Nb2CN [R-3m]; GGA-PBEsol; length of lattice vector a 3.126 Å; cell length c 15.35 Å
trigonal InGaAlP3 [P3m1], Si substitutional on P (Si_{P}) (next to 1 Ga and 3 In), 1 in 12; GGA-PBE; length of lattice vector a 3.984 Å; cell length c 9.909 Å; average distance from the impurity site to the 4 nearest atoms 2.506 Å; relative change in volume per atom 0.417 %
rock-salt zirconium mononitride, O substitutional on N (O_{N}), 1 in 16; r²SCAN; length of lattice vector a 4.589 Å; average distance from the impurity site to the 6 nearest atoms 2.389 Å; relative change in volume per atom 0.170 %
hexagonal Ba2AgAuBi2 [P-6m2]; GGA-PBE; length of lattice vector a 4.992 Å; cell length c 9.474 Å; density 8.100 g/cm3; mean nearest-neighbor separation 3.163 Å; shortest interatomic distance 2.882 Å
hexagonal BaAgAs [P63/mmc], Zn substitutional on Ag (Zn_{Ag}), 1 in 8; GGA-PBE; length of lattice vector a 4.632 Å; cell length c 9.186 Å; average distance from the impurity site to the 3 nearest atoms 2.592 Å; relative change in volume per atom -0.210 %
monoclinic ordered Si1.5Ge1.5N4 [Pm]; GGA-PBE; length of lattice vector a 7.871 Å; b-axis lattice constant 3.017 Å; cell length c 7.902 Å
tetragonal Na2Mn2AsSb [P4mm], P substitutional on As (P_{As}), 1 in 4; GGA-PBEsol; length of lattice vector a 4.145 Å; cell length c 7.222 Å; average distance from the impurity site to the 4 nearest atoms 2.389 Å; relative change in volume per atom -1.060 %
orthorhombic In3PAs2 [Imm2]; r²SCAN; length of lattice vector a 4.272 Å; b-axis lattice constant 12.81 Å; cell length c 6.035 Å
trigonal ordered InSe0.75S0.25 [P3m1]; PBE+D3(BJ); length of lattice vector a 3.987 Å; cell length c 16.41 Å
Ba2F2BrCl [P4mm], Se substituting for Cl, 1 in 4; GGA-PBEsol; length of lattice vector a 4.415 Å; cell length c 7.360 Å; average distance from the impurity site to the 9 nearest atoms 3.339 Å; relative change in volume per atom 1.275 %
trigonal NbWSSe3 [P3m1]; PBE+D3(BJ); length of lattice vector a 3.318 Å; cell length c 12.46 Å
rhombohedral scandium aluminate [R3c], Zr substitutional on Al (Zr_{Al}), 25% Zr; GGA-PBEsol; length of lattice vector a 5.147 Å; cell length c 13.67 Å; average distance from the impurity site to the 6 nearest atoms 2.116 Å; relative change in volume per atom 7.136 %
trigonal MoAlSi [P3212], In substitutional on Al (In_{Al}), 1 in 9; GGA-PBEsol; length of lattice vector a 4.749 Å; cell length c 6.604 Å; average distance from the impurity site to the 10 nearest atoms 2.742 Å; relative change in volume per atom 1.788 %
trigonal SnSi5C6 [P3m1], Al substitutional on Si (Al_{Si}) (site 1 of 5), 1 in 15; GGA-PBE; length of lattice vector a 3.181 Å; cell length c 15.75 Å; average distance from the impurity site to the 4 nearest atoms 2.029 Å; relative change in volume per atom 0.754 %
cubic vanadium mononitride [Fm-3m]; DFT-LDA; length of lattice vector a 4.047 Å; density 6.510 g/cm3; mean nearest-neighbor separation 2.023 Å; average distance between N and its 6 nearest neighbours 2.023 Å; vs lab value: a = 4.13 Å (NaCl type), density = 6.1 g/cm³ (300 K)
fluorite-type Al2Cu [Fm-3m], Fe substituting for Cu, 1 in 8; GGA-PBEsol; length of lattice vector a 5.716 Å; average distance from the impurity site to the 8 nearest atoms 2.418 Å; relative change in volume per atom -0.258 %